Simulation summary

| Formula | Space group | Case | Functional | Remark | Result | measured |
|---|---|---|---|---|---|---|
| NiCu2Al2 | R-3m | Co_{Ni}, 1 in 7 | r2SCAN | - | a-axis lattice constant 2.682 angstrom; lattice parameter c 30.97 angstrom; mean dopant-site bond length (CN = 12) 2.599 angstrom; change in average atomic volume 0.510 % | - |
| CaZnSi (11-20) | P63/mmc | 8.4 Å film | HSE06 | - | calculated electronic band gap 0.72 eV | - |
| ordered Mg0.2Cd0.8Se0.4Te0.6 | R3m | - | PBEsol | - | lowest Γ-point phonon frequency excluding acoustic modes (imaginary reported as negative) 21.16 cm-1 | - |
| Ga5PSb4 | I-4 | neutral Sb-on-P antisite, 40-atom cell | r2SCAN | - | mean outward relaxation of the nearest neighbours around the defect 0.212 angstrom; maximum host-atom displacement 0.213 angstrom | - |
| Sr2OsO6 | P-3 | neutral O interstitial, 27-atom cell | r2SCAN | - | maximum host-atom displacement 0.868 angstrom | - |
| SrLa5In6 | Immm | neutral La_{In} (next to 6 In, 6 La and 2 Sr), 24-atom cell, from the pure elements | r2SCAN | - | defect formation enthalpy ΔHf 1.41 eV | - |
| D03 Cu3Al | - | Sc_{Al}, 1 in 8 | PBEsol | - | ΔE_sub 0.44 eV | - |
| ScZr2Au6 | C2/m | (100) surface, 4.3 Å film | HSE06 | - | calculated electronic band gap 0.00 eV | - |
| tantalum mononitride | P63/mmc | - | r²SCAN+D3(BJ)+SOC | - | calculated electronic band gap 0.00 eV | TaN (ε, hexagonal, P-62m): band gap 0 eV (a metal, no gap) |
| Ag2GeTe3 | Cc | (010) surface, 20.0 Å film | HSEsol+SOC | - | ionization potential 5.17 eV | - |
| Mn2ZnGa (110) | Fm-3m | 4.1 Å film | PBEsol | - | calculated electronic band gap 0.00 eV | - |
| Hf3Nb2Mo3C4 | P3m1 | Ta substituting for Nb (next to 3 Hf, 3 Mo and 6 Nb), 16.7% Ta | r2SCAN | - | a-axis lattice constant 3.130 angstrom; lattice parameter c 19.96 angstrom; mean dopant-site bond length (CN = 12) 3.090 angstrom; change in average atomic volume -0.073 % | - |
| Sc4Rh2PtGa | R-3m | - | PBEsol | - | N(E) within ~0.4 eV of EF 0.563 states/eV per atom | - |
| wurtzite aluminum nitride | - | Pt_{Al}, 1 in 36 | r²SCAN+rVV10 | doubtful: it includes the strain energy of another functional's geometry | ΔE_sub 7.92 eV | - |
| Co7Ni2 | P-31m | - | PET-OMat-S (machine-learned potential) | - | cell volume per atom 10.8 Å³/atom | - |
| InAl7P3As5 | Cm | neutral As vacancy (site 3 of 5), 48-atom cell | r2SCAN | - | mean outward relaxation of the nearest neighbours around the defect -0.218 angstrom; maximum host-atom displacement 0.539 angstrom | - |